DFT results

We ran PBE+U on rhombohedral Ca2FeNbO6 (#146) and found that its largest local moment is 3.85 μB, its spontaneous magnetization is 0.00 T and its E(lowest non-FM order) − E(FM) is -2 meV per magnetic atom.